Simulation summary

Formula & Space group & Case & Theory & Volume [Å³/atom] \\
\hline
GaTi8C4 & I4/m & - & DFT-r2SCAN & 13.4 \\
V2Pt3Zn & P4/mmm & +0.8% biaxial strain in the (110) plane & DFT-r2SCAN & 14.2 \\